Simulation summary

compound	system	theory	remark	quadrupole coupling C_Q of ¹⁷O [MHz]
InGaZnO4 quenched into the amorphous state at 3 K ps⁻¹	O atom (bonded to 2 In, 1 Ga and 1 Zn at 1.93 to 2.22 Å), no defects, quench #2	HSE06 on r²SCAN geometries	such values missed their lab check; a learned potential made the glass	2.61